First-principles data

Within DFT (r2SCAN), MgGaTi6N8 [P4mm] (no spin) is found to have a density of 5.38 g/cm³, an atomization energy per atom of 6.05 eV/atom and a N(E_F) of 0.301 per eV per atom.

Ga2NbO5 [Cc] was studied in DFT (r2SCAN), where its density equals 5.50 g/cm³, its energy relative to competing phases equals 25 meV/atom and its atomization energy per atom equals 5.63 eV/atom.

Within DFT (r2SCAN), gamma-TiCu [P4/nmm] is found to have a density of 6.56 g/cm³, an atomization energy per atom of 4.43 eV/atom and a N(E_F) of 0.584 per eV per atom. Experimentally, TiCu (amorphous) has a density of 6.25 g/cm³.

Within DFT (r2SCAN), Ca7La2Sm2O9 [I4/mmm] is found to have a density of 5.10 g/cm³, an energy relative to competing phases of 32 meV/atom and a N(E_F) of 0.12 per eV per atom.